Calculated properties

r2SCAN predicts that Ba8AgAu2 [C2/m, no. 12] has a n(Ba 5p) per atom summed over filled states of 6.0, an occupied Ba 5p band center relative to the valence band maximum of -14.58 eV, a n(Ag 4d) per atom summed over filled states of 9.9, an occupied Ag 4d band center relative to the valence band maximum of -4.84 eV, a n(Au 5d) per atom summed over filled states of 9.8 and an occupied Au 5d band center relative to the valence band maximum of -4.46 eV.
r2SCAN predicts that KV2SbO8 [Pnma, no. 62] has a n(K 3p) per atom summed over filled states of 6.0, an occupied K 3p band center relative to the valence band maximum of -10.79 eV, a n(V 3d) per atom summed over filled states of 2.9, an occupied V 3d band center relative to the valence band maximum of -2.83 eV, a n(Sb 5s) per atom summed over filled states of 0.6 and an occupied Sb 5s band center relative to the valence band maximum of -7.86 eV.
r²SCAN+U predicts that Sr2Mn(BO3)2 [C2/m, no. 12] has a n(Mn 3d) per atom summed over filled states of 5.2, an occupied Mn 3d band center relative to the valence band maximum of -2.20 eV, a n(B 2p) per atom summed over filled states of 1.0, an occupied B 2p band center relative to the valence band maximum of -5.39 eV, a n(O 2p) per atom summed over filled states of 5.1 and an occupied O 2p band center relative to the valence band maximum of -3.67 eV.
r2SCAN gives Sc5SiO5 [C2/m, no. 12] a n(Sc 3d) per atom summed over filled states of 1.5, a centroid of the occupied Sc 3d PDOS (E_F = 0) of -4.20 eV, a n(Si 3p) per atom summed over filled states of 3.3, a centroid of the occupied Si 3p PDOS (E_F = 0) of -2.42 eV, a n(O 2p) per atom summed over filled states of 5.0 and a centroid of the occupied O 2p PDOS (E_F = 0) of -5.46 eV.